Computed values

Crystal  System  Method  On-site force constant of O (softest direction) [eV/Å²]  On-site force constant of O (intermediate direction) [eV/Å²]  On-site force constant of O (stiffest direction) [eV/Å²]
zinc telluride  oxygen on the tellurium site (O_Te), uncharged defect, oxygen relaxed away from the ideal site  HSE  3.2  13.1  13.1